We ran DFT (r2SCAN) on the (213) surface of PdAu (space group I41/amd) and found that its work function is 5.26 eV. When SrCa2GeI2 (space group C2/m) is calculated with G0W0@r2SCAN (with r2SCAN's spin-orbit coupling added), the theoretical least direct gap by G0W0 with spin-orbit coupling is 1.62 eV and the theoretical excess of the least direct gap over the band gap by G0W0 with spin-orbit coupling is 0.13 eV.